Simulation summary

r2SCAN+rVV10 predicts that Cu(111) on TiO2(101) (rutile structure) has a metal–substrate distance of 1.90 Å.

r2SCAN with HSE06 band edges predicts that a V3Pd/AlN(10-10) Schottky junction (remark: this method failed its lab check) has a ΦBn of 2.53 eV and a ΦBp of 3.08 eV.

r2SCAN with HSE06 band edges gives a NiSi/Si(111) Schottky junction, with La segregation (remark: this method failed its lab check) a ΦBn of 0.29 eV and a ΦBp of 0.83 eV.

r2SCAN with HSE06 band edges gives a crystalline Nb3TiC4/a-HfO2 gate stack, with 7 interfacial O atoms per nm² (remark: a learned potential made the glass; doubtful) a ΦBp of 3.834 eV.

r2SCAN+rVV10 with HSE06 band edges gives Ba2ZrO4(001) covered by V8N(100) (remark: this method failed a lab check: a barrier's change between two metals on one substrate) a ΦBn of 0.24 eV and a ΦBp of 4.37 eV.

r2SCAN+rVV10 with HSE06 band edges predicts that CdTe(110) on a cubic La2O3(110) substrate has a valence band offset (film relative to the substrate) of 0.89 eV and a conduction band offset (film relative to the substrate) of -2.73 eV.

r2SCAN+rVV10 with HSE06 band edges predicts that YNiBi(100) covered by LaTe(100) (remark: this method failed a lab check: a barrier's change between two metals on one substrate) has a ΦBn of 0.04 eV and a ΦBp of 0.17 eV.

r2SCAN+rVV10 predicts that the Ag(111)–Sr-ended SrZrO3(101) interface has a metal–substrate distance of 2.60 Å.